Computed values

Within DFT-PBEsol, AlHgPSe (R3m) is found to have a lowest zone-center optical phonon frequency (negative if imaginary) of 40.42 cm-1, a κ_l,avg (300 K) of 3.047 W/(m K) and a κ_lat ⊥ c at room temperature of 3.609 W/(m K). Within rVV10, GaBr (C2/m) (remark: doubtful: differences from other cells or methods may come from unequal k-meshes, smearings or other settings) is found to have a lowest zone-center optical phonon frequency (negative if imaginary) of 21.00 cm-1. ZrMo2O8 (Pmn21) (+2% uniaxial strain along [010]) was studied in r2SCAN+D3(BJ)-ATM, where its lowest zone-center optical phonon frequency (negative if imaginary) equals 30.59 cm-1, its mean high-frequency relative permittivity equals 3.447 and its n_∞ (orientational average) equals 1.857. Within DFT-r2SCAN, Zn2Cd2Mg2SO5 (C2) is found to have a lowest zone-center optical phonon frequency (negative if imaginary) of 78.94 cm-1. CrRb2Br4 (I4/mmm) was studied in DFT-HSE06, where its lowest zone-center optical phonon frequency (negative if imaginary) equals 34.31 cm-1. Within PET-OMat-S (machine-learned potential), GdSc3In2N6 (P3m1) is found to have a lowest zone-center optical phonon frequency (negative if imaginary) of 62.06 cm-1. Within rVV10, ZrSnSe3Te (P3m1) is found to have a lowest zone-center optical phonon frequency (negative if imaginary) of 22.84 cm-1. RhCaO6I (P312) was studied in DFT-PBEsol, where its lowest zone-center optical phonon frequency (negative if imaginary) equals 170.2 cm-1, its mean high-frequency relative permittivity equals 6.101, its n_∞ (orientational average) equals 2.470 and its refractive index difference n_e − n_o equals -0.830. Within r2SCAN+D3(BJ), SnS2 (Ibam) is found to have a lowest zone-center optical phonon frequency (negative if imaginary) of 63.50 cm-1. Within DFT-PBEsol, In6Au2AgNi3 (R-3) ((0001) plane strained biaxially by +1.5%) is found to have a lowest zone-center optical phonon frequency (negative if imaginary) of 57.90 cm-1. Ga2In2Sb3As (P3m1) ((0001) plane strained biaxially by -3%) was studied in DFT-r2SCAN, where its lowest zone-center optical phonon frequency (negative if imaginary) equals 30.64 cm-1. Within SevenNet-l3i5 (machine-learned potential), SrGaTaS5 (C2/c) is found to have a lowest zone-center optical phonon frequency (negative if imaginary) of -36.95 cm-1.